DFT results

HSE06 predicts that Rb4Mg3Cl10 in I4/mmm has a computed electronic band gap of 6.02 eV.

r2SCAN+D4 gives IrScTe<sub>4</sub> in P2/m a shear modulus G of 10 GPa and an E-modulus of 29 GPa.

r2SCAN+rVV10 predicts that W<sub>2</sub>TaNaN<sub>4</sub> in R-3m has a magnetic moment of 0.00 μB per atom.

r²SCAN predicts that AlTlRbCsO<sub>4</sub> in I-4 has an average volume per atom of 18.5 Å³ per atom.

r²SCAN predicts that bismuth sesquioxide in P2<sub>1</sub>3 has a magnetic moment of 0.00 μB per atom.

r²SCAN gives Cd<sub>4</sub>Pt in Im-3m (no spin) a computed electronic band gap of 0.00 eV.

r²SCAN predicts that Sm<sub>18</sub>Si<sub>4</sub>As<sub>17</sub> in P3m1 has an average volume per atom of 25.5 Å³ per atom.

r²SCAN gives Sn<sub>8</sub>Pt<sub>8</sub>MnZr<sub>7</sub> in F-43m a highest magnetic moment on any atom of 4.18 μB, a μ<sub>0M</sub> of 0.07 T, an abs(P(E<sub>F</sub>)) of 80 % and an energy by which FM order is favored over the best competing order of 30 meV per magnetic atom.